[PBE+D3(BJ)] monoclinic HfMoS4 (space group Pm, #6), biaxially strained by -2% in the (001) plane: lattice constant a = 5.716 Å, lattice constant b = 3.235 Å, lattice constant c = 6.204 Å, density = 6.114 g/cm³, mean distance to the nearest neighbour = 2.433 Å, shortest distance from Hf to its first shell of neighbours = 2.487 Å